DFT results

crystal	system	theory	remark	result
SiMe3(NH2) adsorbed on α-cristobalite SiO2(101) with 4.9 single silanols per nm²	molecular adsorbate, areal density 0.61 nm⁻²	RPBE-D3//r2SCAN+rVV10	the same calculation in r2SCAN+rVV10 missed its lab check	energy of adsorption, negative when adsorption is favorable -0.86 eV
CO adsorbed on the Mo(111) surface	-	RPBE//rev-vdW-DF2	the same calculation in rev-vdW-DF2 missed its lab check	E_ad (negative = bound) -1.42 eV; energy of formation from CH4(g), H2O(g) and H2(g) 1.29 eV
XeF2 adsorbed on silicon (100)-(2×1) with one OH and one H on every dimer, the OH groups lined up on the same side of the row	molecular adsorbate, areal density 0.85 nm⁻²	ωB97M-V//r2SCAN+rVV10	not checked against measurements; at best metastable, as a reacted form is lower in r2SCAN+rVV10	energy of adsorption, negative when adsorption is favorable -0.45 eV
acetylacetone (enol) adsorbed on fluorinated β-Ga2O3(010), with 2.9 terminal F and 8.7 bridging F per nm²	molecular adsorbate, areal density 0.73 nm⁻²	RPBE-D3//r2SCAN+rVV10	not checked against measurements; the surface is metastable, as it has a lower form	energy of adsorption, negative when adsorption is favorable -1.45 eV
NH3 adsorbed on hydroxylated monoclinic HfO2(001) with 7.6 × 10¹⁴ bridging OH per cm²	molecular adsorbate, areal density 0.95 nm⁻²	RPA@PBEsol//r2SCAN+rVV10	not checked against measurements	energy of adsorption, negative when adsorption is favorable -1.06 eV
EtOH adsorbed on hydroxylated α-Al2O3(0001), with 15.3 bridging OH per nm²	molecular adsorbate, areal density 0.73 nm⁻²	RPA+rSE@PBEsol//r2SCAN+rVV10	not checked against measurements	energy of adsorption, negative when adsorption is favorable -0.72 eV
SiMe3(OMe) adsorbed on TiN(111), with a full layer of O in the places of the next N	molecular adsorbate, areal density 1.08 nm⁻²	RPA@PBEsol//r2SCAN+rVV10	not checked against measurements; an idealized termination; a bond of the surface opens	energy of adsorption, negative when adsorption is favorable -0.69 eV
SiBr3I/MoSi2(110) (tetragonal phase, Mo/Si-terminated)	-	r2SCAN+rVV10//rev-vdW-DF2	the same calculation in rev-vdW-DF2 missed its lab check	E_ad (negative = bound) -2.60 eV; formation energy referenced to gas-phase HBr, SiH4, HI and H2 -5.63 eV
TiCl4 on unpassivated, bare Ni(100)	molecular adsorbate, areal density 1.04 nm⁻²	rev-vdW-DF2	the same calculation in r2SCAN+rVV10 missed its lab check	energy of adsorption, negative when adsorption is favorable -2.70 eV
AlMe3 adsorbed on Ge(100)-(2×1), with one OH and one H on each dimer, and every OH on the same side of the row	molecular adsorbate, areal density 0.78 nm⁻²	r2SCAN+rVV10	not checked against measurements; counts from the monomer, though the vapour can be largely dimers; at best metastable, as a reacted form is lower in r2SCAN+rVV10	energy of adsorption, negative when adsorption is favorable -1.53 eV
hydrogen atom adsorbed on the clean (110) facet of GaAs	0.74/nm² coverage	HSE06-D3//r2SCAN+rVV10	the same calculation in r2SCAN+rVV10 missed its lab check	energy of adsorption, negative when adsorption is favorable -1.56 eV; adsorption energy using one-half the total energy of free H2 as the zero 0.71 eV
C2H6 adsorbed on hydroxylated anatase TiO2(001) with 4.7 × 10¹⁴ terminal OH per cm²	molecular adsorbate, areal density 0.78 nm⁻²	RPBE-D3//r2SCAN+rVV10	not checked against measurements; the real surface's reconstruction is left out	energy of adsorption, negative when adsorption is favorable -0.32 eV